The (010) surface of SnHfS3 [Pnma] (5.5 Å film) was studied in HSE06, where its calculated minimum direct band gap equals 2.452 eV.
Bi₂O₂S [I4/mmm] was studied in LDA, where its ΔHf equals -1.0 eV per atom.